DFT results

r²SCAN+rVV10 gives initially bare amorphous InGaZnO4, after adsorbing 3.4 HCl per nm² (1.16 nm² cell) (remark: a rebuilt layer, which a real surface needn't reach; from a provisional projection; one patch of a glass that a learned potential made) an average Cl–Ga ICOHP of added Cl bonded to 1 Ga of -7.19 eV and a mean Cl-Ga bond order (ICOBI) for added Cl bonded to 1 Ga of 0.90.